Calculated properties

r2SCAN with HSE06 band edges predicts that Pt on In's site in ZnInGaO4 (R3m) (remark: further charges may be stable) has a (+/0) donor level above the valence band of 2.64 eV and a (+/0) donor level below the conduction band of 0.37 eV.

r2SCAN gives the (10-10) surface of C14 TiMn2 (terminated by Mn over 2 Ti) an isotropic surface stress f (tensile positive) of -0.7 N/m.

r2SCAN with HSE06 band edges predicts that the Mg_Er defect in ErMoO4Cl (C2/m) (in the growth that favours it most) has a midgap formation energy of 1.35 eV.

r2SCAN gives lacunar spinel AlV4S8 (F-43m) a V/N of 17.6 Å3/atom.

r2SCAN+rVV10 gives the (100) surface of Y4Sb3 (I-43d) (ending in half a plane of Sb over 2 Y) an isotropic surface stress f (tensile positive) of 0.5 N/m.

r2SCAN+rVV10 predicts that the (102) surface of MgZnSe2 (I-42d) (ending in MgZnSe2 over MgZnSe2) has an isotropic surface stress f (tensile positive) of 0.2 N/m.

r2SCAN+rVV10 with HSE06 band edges predicts that N on Se's site in AgMg2InSe4 (I-42m) (remark: further charges may be stable) has a full width at half maximum of the emission band at 300 K for electron capture at charge 0 of 0.31 eV.

HSE06 predicts that Si on Al's site next to interstitial H in theta-Al2O3 (C2/m) has a metastable (2+/+) double donor level above the valence band of 4.94 eV, a metastable (2+/+) double donor level below the conduction band of 1.63 eV, a metastable (+/0) donor level above the valence band of 2.27 eV and a metastable (+/0) donor level below the conduction band of 4.30 eV.

PBE0 gives the S_O-N_O complex in β-gallium(III) oxide a binding energy E_b (N_O^+ + S_O^2+ → (N_O–S_O)^3+, > 0 is attractive) of 1.28 eV, a binding energy E_b (N_O^+ + S_O^0 → (N_O–S_O)^+, > 0 is attractive) of 1.83 eV and a binding energy E_b (N_O^- + S_O^0 → (N_O–S_O)^-, > 0 is attractive) of 0.04 eV.

r2SCAN gives a single Cu ↔ Ge site swap in Zr3Cu4Ge2 (P-62m) (charge: 0) a site-exchange energy for two neighboring atoms of 1.12 eV.

r2SCAN predicts that the (110) surface of Zn2SnGeN4 (I-4) (ending in N over ZnSn, from the bulk band edges) has a conduction band minimum below the vacuum level of 4.59 eV.

r2SCAN with HSE06 band edges predicts that the Na_Cu defect in Na2CuH3 (Cmce) (in equilibrium with the phases into which the crystal would decompose) has a midgap formation energy of 0.93 eV.

r2SCAN+rVV10 predicts that CrNbTe4 (P2/m) has a magnitude of the Cr spin magnetic moment with spin-orbit coupling of 2.95 μ_B.

r2SCAN gives the (100) surface of Sr8Mn2FeN8 (C2/m) (ending in half a plane of Sr over N and Sr) a WF of 2.61 eV.

r2SCAN+rVV10 with HSE06 band edges gives As vacancy in ZnAs2O4 (P21/c) (site 4e at 0.01 0.73 0.09, in the growth that favours it most) a formation energy at the VBM for charge state -1 of 4.76 eV and a formation energy at the VBM for charge state -3 of 11.89 eV.

HSE06 gives the C_As defect in BeAs2 (C2/c) (site 8f at 0.17 0.06 0.93) a (0/-) acceptor level above the valence band of 0.03 eV and a (0/-) acceptor level below the conduction band of 0.98 eV.

r2SCAN+U predicts that a random substitutional alloy of Ba5V1.25Cr3.75O14 (C2/m) (remark: The cell didn't keep the structure that is given, since the atoms of one kind of site moved 0.09 Å together, so its values are those of a distorted form) has an enthalpy of formation of -2.76 eV per atom.

r2SCAN+rVV10 predicts that InSb2Se (C2/m) has an E_exf of 19.2 meV Å⁻², an exfoliation energy E_exf of 86 meV per atom and a single-layer ionization energy (IE) of 4.67 eV.

r2SCAN with HSE06 band edges predicts that the Si_Al defect in Ag2AlBSe4 (I-4) (in the growth that favours it most) has a formation energy at the VBM for charge state +1 of 0.16 eV, a formation energy at the VBM for charge state 0 of 2.14 eV, a formation energy at the VBM for charge state -1 of 3.62 eV, a formation energy at the VBM for charge state -2 of 6.59 eV and a formation energy at the VBM for charge state -3 of 9.02 eV.

r2SCAN gives a neutral O vacancy in WMoO6 (Amm2) (site 4e at 0.5 0.24 0.34, O-rich) a formation enthalpy of 2.70 eV.

r2SCAN+U predicts that the (011) surface of LuV2O6 (P-1) (terminated by O over O, O and V, from the bulk band edges) has a conduction band minimum below the vacuum level of 4.87 eV.

r2SCAN gives the O_i-F_O complex in ferroelectric orthorhombic hafnia (remark: F_O–O_i(-1) has rearranged away from the named sites; the host may rearrange around F_O–O_i(-3)) a (-/3-) transition level above the valence band of 4.66 eV.

r2SCAN+U gives the (10-10) surface of ZnNiPdF6 (P-31c) (ending in ZnF2 (out of ZnNiF4) over NiF2 (out of ZnNiF4) and Pd2F4, from the bulk band edges) an IP of 6.53 eV.

r2SCAN predicts that the (111) surface of HfTi7N8 (Fm-3m) (terminated by a half layer of Ti over 4 N) has a WF of 3.74 eV.

r2SCAN gives the (101) surface of CuZn2GaS4 (I-42m) (terminated by a half layer of Cu over S, from the bulk band edges) a conduction band minimum below the vacuum level of 3.80 eV.

HSE06 gives a random substitutional alloy of Cu0.625Ag0.375GaSe2 (I-42d) a calculated band gap of 1.30 eV.

r2SCAN with HSE06 band edges gives the N_O defect in BaCu2O2 (I4_1/amd) a 300 K emission peak width (FWHM) for capture of a VBM hole by the -1 charge state of 0.37 eV.

r2SCAN with HSE06 band edges gives the v_As defect in Ti2Ru3As2 (R3m) (site 3a at 0 0 0.25, in the growth that favours it most) (remark: further charges may be stable) a formation energy at the VBM for charge state -3 of 4.14 eV.

HSE06 gives the (112) surface of Ruddlesden–Popper Ba3Zr2O7 (terminated by Ba (out of BaO) over O (out of BaO) and 2 O, from the bulk band edges) a conduction band minimum below the vacuum level of 0.21 eV.

r2SCAN predicts that the (311) surface of ErPtSb (F-43m) (terminated by a half layer of Er over Pt) has a WF of 3.61 eV.

HSE06 predicts that interstitial Li in Cd2(SO4)(OH)2 (C2/c) (remark: further charges may be stable) has a (+/0) donor level above the valence band of 4.47 eV and a (+/0) donor level below the conduction band of 0.10 eV.

HSE06 gives Pd_i diffusion in zinc-blende gallium(III) arsenide (charge state 0) a 3D migration barrier of 0.06 eV.